DFT results

According to DFT (PBEsol), ZrNbC2 (zirconium niobium carbide) (R-3m, rhombohedral) has an atomic volume of 11.8 A^3/atom.
According to rev-vdW-DF2, PbWSe4 (lead tungsten selenide) (P2/m, monoclinic) has a ΔE_f of -0.23 eV atom⁻¹.
At the MACE-MPA-0 (machine-learned potential) level, NiIn3 (P4/mmm) shows a single-crystal elastic constant C11 of 74.51 GPa, a single-crystal elastic constant C12 of 52.81 GPa, a single-crystal elastic constant C13 of 37.18 GPa, a single-crystal elastic constant C33 of 62.79 GPa and a single-crystal elastic constant C44 of -0.81 GPa.
According to DFT (PBE), Ba2TiSnO6 (Pmm2) (-0.5% biaxial strain in the (010) plane) has a calculated direct gap E_g,dir of 2.207 eV.